First-principles data

With rVV10, we obtain for TaReS3Se in P3m1 a volume per atom of 20.0 Å³ per atom.

Calculations on tetragonal LaNiSi in I4₁md, tetragonal with DFT (PBEsol) yield a volume per atom of 19.7 Å³ per atom.